First-principles data

ScZrTiOs3 (P3m1) by DFT (r2SCAN) (remark: with spin-orbit coupling) => energy relative to competing phases 42 meV/atom